Crystal & System & Method & Remark & Harmonic wavenumber [cm-1] \\
\hline
OH-terminated α-cristobalite SiO$_2$(101) with 4.9 single Si-OH groups per nm² & band of the torsion of OH bonded to Si (one mode per cell) at the reacting site before the step Zn-O-H* + Hf(NMe2)4 → Zn-O-Hf(NMe2)3* + HNMe2 (earlier: ZnMe2 binds at O-H and loses Me as CH4, then H2O replaces the grafted group's Me with OH, releasing CH4), 1.6 nm² cell & rev-vdW-DF2 & such values missed their lab check in r2SCAN+rVV10 & 921 \\